Calculated properties

A C atom (bonded to 3 F and C; one of 2 alike) of intact adsorbed hexafluoroacetylacetone (enol) on surface-fluorinated (-111)-oriented monoclinic HfO2 (fluorine areal density 18.3 nm⁻²) (adsorbed at an areal density of 0.76/nm²) was studied in PBEsol ΔSCF on r2SCAN+rVV10 geometries (remark: not checked against measurements; the surface is metastable, as it has a lower form; a bond of the surface opens), where its core-level C 1s binding-energy shift (relative to C bonded to 3 F and C in gaseous Hhfac, a mean over 2 such atoms) equals -0.33 eV.
A C atom (in C4FeO4; bonded to O and Fe; one of 4 alike) of the adsorbed product of the step Fe(CO)5 → Fe(CO)4* + CO on (101)-oriented α-cristobalite SiO2 with a single-silanol surface concentration of 4.9 × 10¹⁴ cm⁻² (adsorbed at an areal density of 0.61/nm²) was studied in PBEsol ΔSCF on r2SCAN+rVV10 geometries (remark: not checked against measurements; the product may have lower forms; less sure, as electrons probably drifted into a level that the hole pulls down), where its core-level C 1s binding-energy shift (relative to C bonded to O and Fe in gaseous Fe(CO)5, a mean over 5 such atoms) equals -1.50 eV.